Computed values

According to hybrid DFT (HSE06), a neutral S-on-Se antisite (next to 1 Hg and 3 Zn) in HgZn3SSe3 in P1 (32-atom cell) has a calculated max. energy gap near EF of 1.541 eV and a calculated E_LUMO − E_HOMO of 1.541 eV.